rev-vdW-DF2 predicts that cubic scandium nitride has a top of the phonon spectrum, neglecting LO/TO splitting of 672 cm⁻¹, a zero-point energy of 0.069 eV per atom and a S_vib at 298 K per mole of formula units of 30.9 J/(mol K).
rev-vdW-DF2 predicts that hexagonal zirconium trichloride [P6₃/mcm, No. 193] (remark: has imaginary modes; open d shells are described poorly without a U) has a top of the phonon spectrum, neglecting LO/TO splitting of 341 cm⁻¹, a zero-point energy of 0.031 eV per atom and a S_vib at 298 K per mole of formula units of 143.7 J/(mol K).
rev-vdW-DF2 predicts that monoclinic tungsten tetrachloride [C2/m, No. 12] (remark: has imaginary modes) has a top of the phonon spectrum, neglecting LO/TO splitting of 387 cm⁻¹, a zero-point energy of 0.037 eV per atom and a S_vib at 298 K per mole of formula units of 156.9 J/(mol K).
rev-vdW-DF2 predicts that CrB-type ZrAl [Cmcm] has a top of the phonon spectrum, neglecting LO/TO splitting of 381 cm⁻¹, a zero-point energy of 0.038 eV per atom and a S_vib at 298 K per mole of formula units of 58.4 J/(mol K).
rev-vdW-DF2 gives B27-titanium monoboride a top of the phonon spectrum, neglecting LO/TO splitting of 766 cm⁻¹, a zero-point energy of 0.078 eV per atom and a S_vib at 298 K per mole of formula units of 27.6 J/(mol K).
rev-vdW-DF2 gives monoclinic tantalum pentafluoride [C2/m, No. 12] (remark: has imaginary modes) a top of the phonon spectrum, neglecting LO/TO splitting of 736 cm⁻¹, a zero-point energy of 0.054 eV per atom and a S_vib at 298 K per mole of formula units of 166.6 J/(mol K).
rev-vdW-DF2 gives orthorhombic Pd₂N [Pnnm, No. 58] (remark: has imaginary modes) a top of the phonon spectrum, neglecting LO/TO splitting of 552 cm⁻¹, a zero-point energy of 0.031 eV per atom and a S_vib at 298 K per mole of formula units of 114.1 J/(mol K).
rev-vdW-DF2 predicts that pyrite-type platinum diphosphide [Pa3̄, No. 205] has a top of the phonon spectrum, neglecting LO/TO splitting of 501 cm⁻¹, a zero-point energy of 0.054 eV per atom and a S_vib at 298 K per mole of formula units of 65.3 J/(mol K).
rev-vdW-DF2 predicts that Pt3O4 [Pm-3n] (remark: open d shells are described poorly without a U) has a top of the phonon spectrum, neglecting LO/TO splitting of 656 cm⁻¹, a zero-point energy of 0.063 eV per atom and a S_vib at 298 K per mole of formula units of 168.3 J/(mol K).
rev-vdW-DF2 predicts that β-brass (CuZn) (remark: has imaginary modes) has a top of the phonon spectrum, neglecting LO/TO splitting of 222 cm⁻¹, a zero-point energy of 0.026 eV per atom and a S_vib at 298 K per mole of formula units of 76.6 J/(mol K).
rev-vdW-DF2 gives orthorhombic Pt₅Al₃ [Pbam, No. 55] a top of the phonon spectrum, neglecting LO/TO splitting of 356 cm⁻¹, a zero-point energy of 0.030 eV per atom and a S_vib at 298 K per mole of formula units of 290.2 J/(mol K).
rev-vdW-DF2 predicts that hcp scandium has a top of the phonon spectrum, neglecting LO/TO splitting of 231 cm⁻¹, a zero-point energy of 0.029 eV per atom and a S_vib at 298 K per mole of formula units of 33.5 J/(mol K).
rev-vdW-DF2 predicts that Cu2Al3 [P-3m1] has a top of the phonon spectrum, neglecting LO/TO splitting of 350 cm⁻¹, a zero-point energy of 0.038 eV per atom and a S_vib at 298 K per mole of formula units of 146.4 J/(mol K).
rev-vdW-DF2 gives rhombohedral boron subphosphide [R3̄m, No. 166] a top of the phonon spectrum, neglecting LO/TO splitting of 1051 cm⁻¹, a zero-point energy of 0.125 eV per atom and a S_vib at 298 K per mole of formula units of 45.5 J/(mol K).
rev-vdW-DF2 predicts that trigonal V₆C₅ [P3₁12, No. 151] has a top of the phonon spectrum, neglecting LO/TO splitting of 807 cm⁻¹, a zero-point energy of 0.084 eV per atom and a S_vib at 298 K per mole of formula units of 144.5 J/(mol K).
rev-vdW-DF2 predicts that hcp zinc has a top of the phonon spectrum, neglecting LO/TO splitting of 212 cm⁻¹, a zero-point energy of 0.021 eV per atom and a S_vib at 298 K per mole of formula units of 42.9 J/(mol K).